DFT results

Cs2SrV4O12 (cesium strontium vanadium oxide) (P4/mmm) by r2SCAN meta-GGA -> average vibrational frequency of the cesium atoms 63 1/cm, average vibrational frequency of the strontium atoms 123 1/cm, average vibrational frequency of the vanadium atoms 415 1/cm, average vibrational frequency of the oxygen atoms 409 1/cm